Simulation summary

CdMnS2 [R3m], neutral Mn vacancy, 28-atom cell | PBE | total spin magnetic moment of the cell 28 μB | maximum site-projected spin moment 4.492 μB
MgCdSn2O6 [R3], V substituting for Sn (site 1 of 2), 1 in 8 | PBEsol | total spin magnetic moment of the cell 0.924 μB | maximum site-projected spin moment 0.841 μB
3R-GaSe, Ga_Se^{×} center (site 1 of 2), +2% biaxial strain in the (0001) plane, 28-atom supercell | r2SCAN+rVV10 | total spin magnetic moment of the cell 1 μB | maximum site-projected spin moment 0.091 μB
Bi2FeAlO6 [#146], Fe_Al^{×} center, 40-atom host supercell | PBEsol (remark: not the ground state) | total spin magnetic moment of the cell 21 μB | maximum site-projected spin moment 3.947 μB
Mg3ZnO4 [#111], V_Mg^{×} center (site 2 of 2), -1% biaxial strain in the (001) plane, 32-atom supercell | PBE | total spin magnetic moment of the cell 2 μB | maximum site-projected spin moment 0.298 μB
NiCO3 [#167], Cr_Ni center, sublattice concentration 1/8 | r2SCAN | total spin magnetic moment of the cell 1.986 μB | maximum site-projected spin moment 3.438 μB
MgZnO2 [Cm], Cu substituting for Zn (site 3 of 3), 16.7% Cu | PBEsol+U+D3 | total spin magnetic moment of the cell 1 μB | maximum site-projected spin moment 0.707 μB
TiSiC2 [#8], Sb_Si center (site 4 of 5), dopant: Sb, 20% | r2SCAN+D3(BJ) (remark: doubtful: the moment doesn't fit the electron count, so bands are partly filled on this k-mesh) | total spin magnetic moment of the cell 0.837 μB | maximum site-projected spin moment 0.188 μB
MgS [#186], In_Mg center (site 1 of 2), sublattice concentration 1/16 | r2SCAN (remark: doubtful: the moment doesn't fit the electron count, so bands are partly filled on this k-mesh) | total spin magnetic moment of the cell 0.778 μB | maximum site-projected spin moment 0.167 μB
Sc3In2AlN6 [#99], V_In^{×} center (site 2 of 2), 48-atom host supercell | PBE (remark: doubtful: the moment doesn't fit the electron count, so bands are partly filled on this k-mesh) | total spin magnetic moment of the cell 1.11 μB | maximum site-projected spin moment 0.111 μB
rhombohedral BiFeO3 [#161], Cd_Fe center, sublattice concentration 1/6 | PBE | total spin magnetic moment of the cell 4 μB | maximum site-projected spin moment 3.768 μB
zinc blende BP [#216], Ge_P center, sublattice concentration 1/27 | PBE (remark: doubtful: the moment doesn't fit the electron count, so bands are partly filled on this k-mesh) | total spin magnetic moment of the cell 0.690 μB | maximum site-projected spin moment 0.059 μB
Zr2SeTe3 [P3m1], I substituting for Te (site 1 of 3), under -0.5% of biaxial strain in the (0001) plane, 16.7% I | LDA (remark: doubtful) | total spin magnetic moment of the cell 0.269 μB | maximum site-projected spin moment 0.103 μB
Sr3Sc2Cu2O5S2 [I4/mmm], neutral Sr vacancy (12-fold site), 28-atom cell | PBEsol (remark: doubtful) | total spin magnetic moment of the cell 0.349 μB | maximum site-projected spin moment 0.036 μB
LuYAl2O6 [#44], Zr_Lu center, sublattice concentration 1/4 | PBE | total spin magnetic moment of the cell 1 μB
defect chalcopyrite CdGa2Se4, V_Cd^{×} center, 35-atom host supercell | BLYP (remark: doubtful: the moment doesn't fit the electron count, so bands are partly filled on this k-mesh) | total spin magnetic moment of the cell 1.23 μB | maximum site-projected spin moment 0.144 μB
Cd4HgTe5 [#8], Sb_Cd center (site 4 of 4), sublattice concentration 1/12 | r2SCAN+rVV10 (remark: doubtful: the moment doesn't fit the electron count, so bands are partly filled on this k-mesh) | total spin magnetic moment of the cell 0.778 μB | maximum site-projected spin moment 0.209 μB
In3Al2P2As3 [#8], Pb_In center (next to 1 As and 3 P), sublattice concentration 1/9 | PBE (remark: doubtful) | total spin magnetic moment of the cell 0.333 μB | maximum site-projected spin moment 0.033 μB
CuGaW2O8 [#3], N_O center (site 3 of 4), dopant: N, 12.5% | r2SCAN+D3(BJ) | total spin magnetic moment of the cell 1 μB | maximum site-projected spin moment 0.649 μB
ilmenite-type MgTiO3, P_O center, dopant: P, 16.7% | SCAN | total spin magnetic moment of the cell 1 μB | maximum site-projected spin moment 0.372 μB
GeSi2N4 [#6], Sb_Si center (site 3 of 4), dopant: Sb, 12.5% | PW91 (remark: doubtful) | total spin magnetic moment of the cell 0.495 μB | maximum site-projected spin moment 0.104 μB
Zr2GeSiS2 [#115], V_Zr^{×} center, 24-atom host supercell | PBE (remark: doubtful) | total spin magnetic moment of the cell 0.221 μB | maximum site-projected spin moment 0.012 μB
Sc3In2N5 [#166], C_N center (site 1 of 3), dopant: C, 20% | PBEsol (remark: doubtful) | total spin magnetic moment of the cell 0.000 μB | maximum site-projected spin moment 0.000 μB
GaAl2As3 [P3m1], neutral As vacancy (next to 3 Al and 1 Ga), 24-atom cell | PBE (remark: doubtful: the moment doesn't fit the electron count, so bands are partly filled on this k-mesh) | total spin magnetic moment of the cell 0.817 μB | maximum site-projected spin moment 0.046 μB